DFT results

We ran HSE03 on baddeleyite-type hafnium oxide(010) (thickness t = 5.2 Å) and found that its electron affinity (EA) is 1.87 eV. Measurements on HfO2 (phase not stated) find an electron affinity of 2.7 eV. We ran LAK on Mo substituting for Ti in TiNbC2 (space group R-3m) (1 in 7) and found that its electronic DOS in a window of about ±0.4 eV centered on the Fermi energy is 0.314 states/eV per atom. When fcc palladium(001) (thickness t = 21.3 Å) is calculated with MEAM (force field), the surface energy σ is 1.73 J/m^2. Experiment gives Pd (fcc, Fm-3m) a mean surface energy of 2.1 J/m². We ran r²SCAN+rVV10 on Ni2Al5(110) (space group C2/m) (thickness t = 10.6 Å) and found that its electronic DOS in a window of about ±0.2 eV centered on the Fermi energy is 0.421 states/eV per atom. We ran r2SCAN on beta-manganese monoboride and found that its electronic DOS in a window of about ±0.2 eV centered on the Fermi energy is 0.212 states/eV per atom, its spin polarisation of the electronic states near the Fermi level is -20.65 % and its maximum atom-resolved spin moment is 2.260 μ_B. We ran r2SCAN on the neutral point defect V_{Ti} in Ti3Co3GeSi2 (space group P31m) (supercell of 27 atoms) and found that its electronic DOS in a window of about ±0.4 eV centered on the Fermi energy is 0.657 states/eV per atom. We ran LDA on CuAu-ordered InGaSb2 (space group P-4m2) and found that its mean atomic volume is 30.4 Å3/atom. We ran PET-OMat-S (machine-learned potential) on CoNiB2(010) (space group Amm2) (thickness t = 8.8 Å) and found that its surface energy σ is 2.73 J/m^2. We ran PBEsol on ZrTiC(11-20) (space group R3m) (thickness t = 6.4 Å) and found that its calculated energy band gap is 0.00 eV. When a free-standing 2D crystal of ordered InTe0.5Se0.5 (space group Cm) (1 layer thick) is calculated with PBEsol+D3 (remark: doubtful), the electron affinity (EA) is 4.11 eV. When the (110) surface of Nb4CrN5 (space group I4/mmm) (8.6 Å film) is calculated with PBEsol (remark: not the ground state; doubtful), the electronic DOS in a window of about ±0.2 eV centered on the Fermi energy is 0.470 states/eV per atom and the maximum atom-resolved spin moment is 2.151 μ_B. We ran PW91 on the (100) face of SrHBr (strontium hydride bromide) (space group P4/nmm) (thickness t = 12.5 Å) and found that its electron affinity (EA) is 1.62 eV. We ran PBEsol on the neutral point defect Cl_{N} in La2NCl3 (space group Ibam) (24-atom cell, μ_i = μ_i(pure element)) and found that its defect formation enthalpy ΔH_f is 2.23 eV. When MgCd3O4 (space group Pm-3m) is calculated with MACE-MPA-0 (machine-learned potential), the bulk modulus B is 127 GPa. We ran PBE+D3(BJ) on the neutral point defect V_{Hf} in ordered Hf0.5Zr0.5S2 (space group P-3m1) ((0001) biaxial strain ε = +1.5%, 24-atom cell, relative to the pure elements) and found that its defect formation enthalpy ΔH_f is 7.29 eV. We ran PBE on Bi substituting for Pb in Pb2ZrTiO6 (space group I4mm) (25% Bi) (remark: doubtful) and found that its total spin magnetic moment of the cell is 0.482 μ_B and its maximum atom-resolved spin moment is 0.354 μ_B. We ran PBE on a neutral As vacancy (site 1 of 2) in Ga5P2As3 (space group I-4m2) (30-atom cell, from the pure elements) and found that its defect formation enthalpy ΔH_f is 3.10 eV. We ran r2SCAN on the point defect Zn_{Mn} in MgMn (space group Pm-3m) (1/16 substitution) and found that its substitutional energy is -0.05 eV. We ran HSE06 on a free-standing 2D crystal of GeSe (germanium selenide) and found that its E_vac − E_VBM is 4.92 eV. We ran PBE on the point defect Al_{Si} (3-fold site) in Si2CGe (space group R3m) (+0.5% biaxial strain in the (0001) plane (indexed on the ordered cell), 12.5% Al doping) and found that its electronic DOS in a window of about ±0.4 eV centered on the Fermi energy is 0.151 states/eV per atom. When ordered Zr0.5Ti0.5N(110) (space group P4/mmm) (thickness t = 8.8 Å) is calculated with LDA, the electronic DOS in a window of about ±0.2 eV centered on the Fermi energy is 0.438 states/eV per atom. When anti-CdCl2-type cesium oxide(11-20) (thickness t = 10.3 Å) is calculated with BLYP, the E_vac − E_VBM is 1.10 eV. We ran PBEsol on MgZr3 (space group Pm-3m) and found that its a is 4.419 angstrom, its calculated density is 5.736 g/cm^3, its average distance from each atom to its closest neighbor is 3.124 angstrom and its min. internuclear distance is 3.124 angstrom. When 2H-WSSe (space group P63mc) is calculated with LDA, the average electron effective mass is 0.46 m0.